Mg3 S2 Te1 (Cmc21) / GGA-PBEsol / formation energy per atom: -1.21 eV/atom
ordered InSbS1.5Se1.5 (R3m), (0001) in-plane biaxial strain of -2% / r2SCAN+D3(BJ) (remark: without LO-TO splitting) / ω_max(Γ): 292 cm⁻¹